First-principles data

Crystal & Case & Theory & Remark & Segregation energy from a substitutional site in bulk NiSi (negative if bound) [eV] \\
\hline
S substituting for Ni at the coincidence interface of Pnma NiSi(010) with two sheets of graphene & substituting on the most open Ni site, one solute atom per 1.13 nm², matched at 4:21 surface cells, rotated by 12.6°, graphene strained by 2.4% and 1% & r2SCAN+rVV10 & not checked against measurements; an idealized interface, with no sites tried inside the graphene; the solute relaxes over 1 Å off that site & -3.62 \\
Mg-for-Ni substitution at the (110) twin interface in MnP-type NiSi & Ni substitutional site, 2.7 Å off the boundary plane, 1 solute/0.68 nm² & r2SCAN meta-GGA & not checked against measurements & -0.36 \\